First-principles data

Calculations on a single As vacancy near where Al2O3 meets the Ga-terminated (001) face of GaAs (site 1.7 Å inside GaAs from interface 1, where the upper (001) face of GaAs, terminated by cations, meets Al2O3, with 4 Ga nearest neighbours) with HISS (remark: one site in one model; one charge is only metastable; the defect moves or rebonds away from this site; includes a wider rearrangement of the stack; a lower state of another sort isn't counted; not converged with the cell's size; the same calculation in HSE06 missed its lab check) yield a +2/+1 CTL relative to the GaAs VBM of -0.05 eV. With r²SCAN, we obtain for a single As vacancy near where HfO2 meets the Ga-terminated (001) face of GaAs (site 4.7 Å inside GaAs from interface 1, where the upper (001) face of GaAs, terminated by cations, meets HfO2, with 4 Ga nearest neighbours) (remark: one site in one model; not converged with the cell's size; the same calculation in HSE06 missed its lab check) a +1/-1 CTL relative to the GaAs VBM of 0.45 eV. With HSE06, we obtain for V_As near the interface of coherently strained Al0.25Ga0.75As on GaAs(001) (0.7 Å deep in GaAs, measured from interface 1, 4-fold coordinated by Ga) (remark: one site in one model; the defect moves or rebonds away from this site; not converged with the cell's size; this method missed its lab check) a -1/-3 CTL relative to the GaAs VBM of 0.97 eV, a depth of the (-1/-3) level below the GaAs conduction band minimum of 0.28 eV, a -1/-3 CTL relative to the Al0.25Ga0.75As VBM of 1.11 eV and a depth of the (-1/-3) level below the Al0.25Ga0.75As conduction band minimum of 0.47 eV. Calculations on P vacancy near the interface of coherently strained In0.5Ga0.5P on GaAs(001) (depth in In0.5Ga0.5P = 0.7 Å relative to interface 1, first-shell neighbours 3×Ga, 1×In) with TASK (remark: one site in one model; a metastable level in HSE06; not converged with the cell's size; the same calculation in HSE06 missed its lab check) yield a -1/-2 CTL relative to the GaAs VBM of 1.21 eV.